Simulation summary

r²SCAN+U gives LiNiF4 [P2_1/c, #14] (element: Li) a calculated band gap with all the Li removed of 0.64 eV.

r²SCAN+U gives LiMn(CO3)2 [P-1, #2] a calculated band gap with all the Li removed of 2.08 eV.